Calculated properties

When Eu3Rh2B2N3 (I4/mmm) is calculated with r²SCAN, the free-carrier plasma frequency is 3.39 eV, the Fermi-surface rms average of vF is 2.54 ×10⁵ m/s, the ρ·λ is 15.1 ×10⁻¹⁶ Ω m², the smallest intraband plasma frequency is 1.38 eV, the max. plasma freq. is 4.04 eV and the resistivity × MFP along the best axis is 11.5 ×10⁻¹⁶ Ω m².